Crystal & Space group & System & Theory & Remark & Result \\
\hline
alpha-aluminum(III) oxide & #167 & (Hf$_{\mathrm{Al}}$–Zr$_{\mathrm{Al}}$) defect complex, most stable geometry for each charge state & HSE06 & the supercell may bias an open shell's anisotropy; not checked against measurements & transition level above the valence band top at a hydrostatic volume change of -1.5% (+1/0) 5.885 eV; transition level above the valence band top at a hydrostatic volume change of +1.5% (+1/0) 5.843 eV; transition level above the valence band top at -2% biaxial strain in the (001) plane (+1/0) 5.919 eV; transition level above the valence band top at +2% biaxial strain in the (001) plane (+1/0) 5.581 eV; transition level above the valence band top at -1% strain under uniaxial stress along [100] in the most favourable orientation (+1/0) 5.873 eV; transition level above the valence band top at +1% strain under uniaxial stress along [100] in the most favourable orientation (+1/0) 5.814 eV \\
wurtzite gallium mononitride & #186 & (Al$_{\mathrm{Ga}}$–Mg$_{\mathrm{Ga}}$) defect complex, charge 0, spin 1/2, about C1 symmetry, nucleus: N with 3 Ga at 1.90 to 1.91 Å and 1 Mg at 2.04 Å, 3.34 Å from the atom with the most spin & r2SCAN on HSE06 geometries & may not be the lowest state of this charge; not fully relaxed; the cell is far too small for this state & quadrupole coupling eQVzz/h of ¹⁴N -1.83 MHz; net spin on the atom (in its Voronoi cell) 0.032 electrons \\
elemental silicon-I & - & (Se$_{\mathrm{Si}}$–F$_{\mathrm{i}}$) defect complex, most stable geometry for each charge state & r2SCAN & - & relaxation volume (charge +1, Fermi level at the valence band top) 17.0 Å³; relaxation volume (charge +1, Fermi level at the conduction band bottom) 14.2 Å³; slope of the formation energy with tensile biaxial strain in the (001) plane (charge +1, Fermi level at the valence band top) -130 meV/%; slope of the formation energy with tensile strain under uniaxial stress along [110] (charge +1, Fermi level at the valence band top, minimum over orientations) -121 meV/%; slope of the formation energy with tensile strain under uniaxial stress along [110] (charge +1, Fermi level at the valence band top, maximum over orientations) -1 meV/% \\
cubic gallium monoarsenide & - & Au$_{\mathrm{i}}$, charge +1, atom: Ga with 4 As at 2.40 to 2.68 Å and 1 Au at 2.54 Å, 2.5 Å from the defect & HSE06 ΔSCF on r2SCAN geometries & such values missed their lab check, which had only other elements; one k-point can split like atoms by about 0.3 eV & core-level Ga 2p binding-energy shift (relative to the perfect crystal) 0.39 eV \\
low quartz (silicon(IV) oxide) & - & (N$_{\mathrm{O}}$–Zr$_{\mathrm{Si}}$) defect complex, most stable geometry for each charge state & DD-r2SCAN & the pair may not be bound; not checked against measurements & transition level above valence band (+1/0) 3.24 eV \\
monoclinic β-Ga$_2$O$_3$ (C2/m) with 5.56% of the O atoms replaced by I (3.2×10²¹ cm⁻³) & - & q = 0 dopants in a periodic supercell, 3 Ga first neighbours incl. 1 tetrahedral Ga, undoped-host r2SCAN lattice parameters, scalar-relativistic & r2SCAN & not checked against measurements & dopant scattering potential for electrons (rms matrix element times cell volume, between states 0.87 Å⁻¹ apart and 1.74 eV from the band edge) 69 eV Å³ \\
tantalum(III) nitride (TaN) & #187 & Au diffusing by the vacancy mechanism, N-substitutional, in a pair with V_N, rich limits at Δμ$_i$ = 0 or zero vacancy formation energy, whichever is reached first, without other compounds & RPBE on r2SCAN geometries & the same calculation in r2SCAN missed its lab check; may not be converged with the cell's size; diffusion in real samples may be far faster & activation energy of diffusion with equilibrium vacancies (Ta-rich) 5.13 eV; activation energy of diffusion with equilibrium vacancies (N-rich) 7.02 eV \\
the reaction H2O* → OH* + H* on Ru(10-15) precovered with 1.2 dmpd per nm² & - & 1.69 nm² cell, dmpd: 2,4-dimethylpentadienyl & harmonic transition-state theory on r2SCAN+rVV10//rev-vdW-DF2 & the same calculation in rev-vdW-DF2 missed its lab check on clean surfaces' barriers & log10 of the forward rate constant in s⁻¹ (200 °C) 7.9; log10 of the forward rate constant in s⁻¹ (300 °C) 8.7; log10 of the forward rate constant in s⁻¹ (400 °C) 9.3; log10 of the backward rate constant in s⁻¹ (300 °C, per site at unit coverages) 1.1 \\
inward diffusion of O at the Mo/Si-terminated tetragonal MoSi2(110) surface & - & the most weakly bound atom of an adsorbed layer of 9.3 O atoms/nm² (5 per cell), with the others left on the surface, from its most stable site up to 2.15 Å deep to that 2.15 to 4.3 Å deep & rev-vdW-DF2 & not checked against measurements; metastable, as a structure with a displaced host atom lies lower; the saddle leads to a state with a displaced host atom; not the effective barrier, as the route passes a lower minimum that would trap the atom & energy of the saddle point relative to the starting site (without zero-point energy) 2.65 eV \\
2H-molybdenum(IV) telluride & #194 & N$_{\mathrm{i}}$ & HSE06 & - & distance from the N atom to its nearest neighbour, Mo (charge -1) 2.02 Å \\
interstitial O in non-crystalline In-Zn oxide of metal ratio In:Zn = 1:3 & - & at the position where it settles into a peroxide moiety at charge 0, one O threefold coordinated by Zn at 1.98, 2.04 and 2.42 Å, the other twofold at 1.98 and 2.04 Å & HISS & a learned potential made the glass; not checked against measurements, and a related check on crystals missed; a single hole may be bound too weakly; one site in one model; includes a lasting rearrangement of the glass & effective correlation energy U -1.21 eV \\
amorphous Ga-Zn-O with Ga:Zn = 1:2 & - & O atom (bonded to 2 Ga and 2 Zn; 2.74 Å from the defect) at an O vacancy holding two H (charge +2; as one H on metal and a hydroxyl; the missing O was bonded to 2 Ga and 1 Zn; nearest metals Ga at 1.9 Å, Ga at 1.9 Å, Ga at 2.9 Å, Zn at 3.0 Å and Zn at 3.3 Å) & LAK on r2SCAN geometries & such values missed their lab check; a learned potential made the glass & quadrupole coupling C_Q of ¹⁷O 2.02 MHz \\
diamond-cubic germanium & #227 & Cd$_{\mathrm{Ge}}$, at the measured lattice, charge 0, spin 1, about C3v symmetry, nucleus: Cd with 4 Ge at 2.51 to 2.57 Å, part of the defect, 2.57 Å from the atom with the most spin & PBEsol on HSE06 geometries & probably depends on the cell's size; sensitive to the k-mesh; rough, as it's sensitive to the k-mesh; the isotropic part lacks core polarization & isotropic ¹¹¹Cd hyperfine coupling a 21.8 MHz; axial ¹¹¹Cd hyperfine coupling b (A∥ = a + 2b) 16.2 MHz \\
beta-trisilicon tetranitride & - & (Hf$_{\mathrm{Si}}$–Mg$_{\mathrm{Si}}$) defect complex, most stable geometry for each charge state & r2SCAN & not checked against measurements & lowest principal value of the elastic dipole (positive if it expands the crystal) (charge -2, Fermi level at the valence band top) 20.7 eV; middle principal value of the elastic dipole (positive if it expands the crystal) (charge -2, Fermi level at the valence band top) 35.6 eV; highest principal value of the elastic dipole (positive if it expands the crystal) (charge -2, Fermi level at the valence band top) 45.1 eV \\
N$_2$ on acac-precovered Mo(110) (2.3 acac/nm²) & - & 1.75 nm² cell, acac: acetylacetonate & RPBE//rev-vdW-DF2 & the same calculation in rev-vdW-DF2 missed its lab check on clean surfaces; the layer rearranges into a higher form than its reference, and a lower one may exist; the layer has a lower arrangement that the search missed; the clean surface's cell may differ in width & change in adsorption energy from the clean surface (positive if weaker) 0.49 eV \\
low-density non-crystalline InGaZnO$_4$ (mass density 4.75 g/cm³) & - & O atom (neighbours Ga at 1.81 Å (which has 4 O), In at 2.12 Å (6 O), In at 2.15 Å (6 O); 1.58 Å from the defect) at an O vacancy (charge +2; the missing O was bonded to 3 In and 1 Ga; nearest metals In at 2.0 Å, Ga at 2.2 Å, In at 2.4 Å, In at 2.8 Å and Zn at 3.5 Å), 1 eV line broadening, absolute energy scale set by the measured peak of ZnO & LAK with a full core hole on r2SCAN geometries & such values missed their lab check; a learned potential made the glass & onset of the O K-edge absorption (where the cross-section reaches 0.25 Mb) 531.52 eV; centroid of the O K-edge absorption (over 528 to 548 eV) 538.64 eV; peak energy of the O K-edge absorption (1st of 3 peaks) 533.5 eV; peak energy of the O K-edge absorption (2nd of 3 peaks) 539.3 eV; peak energy of the O K-edge absorption (3rd of 3 peaks) 543.3 eV \\
glassy In$_2$O$_3$ & - & In atom (with a share of the trapped electrons; neighbours O at 2.11, 2.12, 2.15 and 2.35 Å; nearest metal In at 3.05 Å; 4.42 Å from the defect) at interstitial H (charge -1; as a hydroxyl; nearest metals In at 2.6 Å, In at 2.7 Å, In at 2.8 Å, In at 2.8 Å and In at 2.9 Å) & HSE06 ΔSCF on r2SCAN geometries & not checked against measurements; a learned potential made the glass; metals trap two of the electrons, and in HSE06 such forms are almost never as stable as charge +1; includes a lasting rearrangement of the glass; without the cell's charged background, about 0.2 eV higher per unit of positive charge & core-level In 3d binding-energy shift (relative to its element's mean in the defect-free film) -0.07 eV \\
reaction SiH$_4$* → SiH$_3$* + H* on Si-terminated CoSi$_2$(111) precovered with 2.7 (Cp) per nm² & - & in-plane cell area 1.49 nm² & r2SCAN+rVV10//rev-vdW-DF2 & not checked against measurements; the search may have missed a lower arrangement of the layer & reaction energy (each species adsorbed separately) -0.79 eV \\
RuTi & #221 & Mn$_{\mathrm{Ru}}$, chemical potentials bounded by the elemental phases or spontaneous vacancy formation, competing compounds not considered & optB86b-vdW on r2SCAN geometries & not checked against measurements & solution energy (Ru-rich, Mn from bulk Mn) 0.61 eV; solution energy (Ti-rich, Mn from bulk Mn) -0.92 eV \\
substrate-free 1L 2H-WSe$_2$ with one Re adatom & - & - & HSE06 & the same atoms are lower as another defect; a hybrid suits the metal reservoir poorly; not checked against measurements & formation energy when neutral (from hcp Re) 6.09 eV \\
aqueous acid attack by H$_3$O⁺ on cluster-modeled low-k organosilicate (Si(OH)$_3$-CH$_3$) with hydrolytic Si-C bond rupture & - & no further explicit waters, etchant at 1 mol/L, direct path with no adduct & ωB97M-V/SMD//B3LYP-D4 & this method missed its lab check; with so few waters the separated reactants lie too high, so the etchant seems too reactive & electronic energy of the first transition state relative to the separated reactants (H transfer) 98.9 kJ/mol; electronic energy of the intermediate relative to the separated reactants (with the bond whole) 74.8 kJ/mol; electronic energy of the second transition state relative to the separated reactants (Si-O forms and Si-C breaks) 86.8 kJ/mol; electronic energy of the product complex relative to the separated reactants -70.3 kJ/mol \\
the gas-phase protolysis TaI5 + (CH3)2NNH2 → Ta(CH3N(CH3)NH)I4 + HI & - & - & ωB97M-V//ωB97X-D3(BJ) & this method missed its lab check on activation energies & transition-state enthalpy at 298 K (relative to the separated reactants, singlet path, step 1 of 2) -10.5 kJ/mol \\
aqueous acid attack by H$_3$O⁺ on cluster-modeled WO$_3$ (WO$_2$(OH)-OWO$_2$OH) with hydrolytic W-O bond rupture & - & 1 extra explicit H2O, 1 M etchant, hydrolysis & LC-ωPBE-D3(BJ)/SMD//B3LYP-D4 & this method missed its lab check; in ωB97M-V/SMD it lies below a neighboring minimum, so is no barrier from that side; includes the metal's uptake of water; the metal may hold too few waters; with so few waters the separated reactants lie too high, so the etchant seems too reactive; forms with a further bridge, which can be much lower, were left out & Gibbs energy of the transition state relative to the separated reactants (W-O breaks, 25 °C) 46.5 kJ/mol \\
a free-standing (001) film of 6 cation layers cut from monoclinic (P21/c) ZrO2 & - & 2×1 cell, bare, doped with 2 Lu for Zr and 1 O vacancy per 54 Å² cell, dopants in the middle layers & r2SCAN+rVV10 & not checked against measurements; the doped film is only metastable; the k-mesh can miss a band edge; 4f levels left out & ionisation energy (face with the higher vacuum level) 8.15 eV; ionisation energy (face with the lower vacuum level) 8.06 eV; electron affinity (face with the higher vacuum level) 4.09 eV; electron affinity (face with the lower vacuum level) 4.00 eV; calculated band gap (counting any surface states) 4.06 eV \\
hafnium zirconate (HfZrO$_4$) & #7 & Co$_{\mathrm{Hf}}$, polar orthorhombic phase, Hf and Zr in alternate (001) planes, charge -3, spin 1, about C1 symmetry, nucleus: Zr with 7 O at 1.97 to 2.29 Å, 3.15 Å from the atom with the most spin & r2SCAN on HSE06 geometries & hardly checked against measurements for such a metal; the isotropic part lacks core polarization; in a test radical the isotropic part was over 25% off the all-electron value & axial ⁹¹Zr hyperfine coupling b (A∥ = a + 2b) 0.73 MHz \\
adsorbed Pt atom on suspended single-layer penta-PdSe$_2$ & - & - & HSE06 & the same atoms are lower as another defect; depends on the cell's size; not checked against measurements & binding energy of the free neutral atom to the sheet (positive if bound) 3.01 eV \\
GeS$_2$ with an amorphous structure & - & reaction Ge-S + NH3 → Ge-NH2 + H-S of one molecule with one Ge-S bond, one representative site, d(Ge–S) = 2.22 Å, ∠Ge–S–Ge = 100°, attacked Ge bound to 4 S, leaving S to 2 Ge & transition-state theory on r2SCAN+rVV10 & not checked against measurements; a learned potential made the glass; other bonds change too; may be several orders of magnitude too high; the highest of 2 saddles; no tunnelling or back reaction & log10 of the rate per bond in s⁻¹ (in equilibrium with the gas at 1 bar, 25 °C) -15.3 \\
ZrSSe (Se/Zr/S, bottom to top) atop monolayer SnSe$_2$, AbC BaC stacking & - & stacking listed bottom to top, anions in uppercase, layers strained to a common in-plane lattice constant & HSE06 on r2SCAN+rVV10 geometries & not checked against measurements & calculated band gap 1.41 eV \\
zinc-blende carborundum & - & W$_{\mathrm{Si}}$, total spin moment of 0 μB in the +2 charge state and 1 μB in the +1 charge state & DD-r2SCAN & such values missed their lab check & emission width at 0 K (electron capture at charge +2) 0.40 eV; emission width at 0 K (hole capture at charge +1) 0.41 eV \\
cubic boron nitride & - & (C$_{\mathrm{B}}$–Mg$_{\mathrm{B}}$) defect complex, charge +1, spin 1/2, about Cs symmetry, nucleus: Mg with 4 N at 1.83 to 1.85 Å, part of the defect, 1.85 Å from the atom with the most spin & HSE06 & - & quadrupole coupling eQVzz/h of ²⁵Mg 13.0 MHz; field-gradient asymmetry η 0.40; net spin on the atom (in its Voronoi cell) 0.028 electrons; net s spin on the atom (in its PAW sphere) -0.003 electrons; net p spin on the atom (in its PAW sphere) 0.018 electrons; net d spin on the atom (in its PAW sphere) 0.010 electrons \\
CH4 adsorbed on Ni/Si-terminated NiSi(111) precovered with 5.2 CH3 per nm² & - & 1.16 nm² cell & optB88-vdW//rev-vdW-DF2 & the same calculation in rev-vdW-DF2 missed its lab check on clean surfaces & adsorption energy (negative if bound) -0.22 eV; change in adsorption energy from the clean surface (positive if weaker) -0.03 eV \\
amorphous Ga-Zn-O with Ga:Zn = 1:5 & - & H atom (of a hydroxyl; nearest O at 0.967 and 2.77 Å; its O has Zn at 1.95 Å (which has 4 O), Zn at 2.03 Å (4 O)) at interstitial H (charge -1; as a hydroxyl; nearest metals Zn at 2.5 Å, Zn at 2.5 Å, Zn at 3.3 Å, Zn at 3.4 Å and Zn at 3.6 Å) & r2SCAN & such values missed their lab check, which had only other elements; a learned potential made the glass; it may ionize in a larger cell; metals trap two of the electrons, and in HSE06 such forms are almost never as stable as charge +1 & quadrupole coupling C_Q of ²H 0.301 MHz; field-gradient asymmetry η 0.07 \\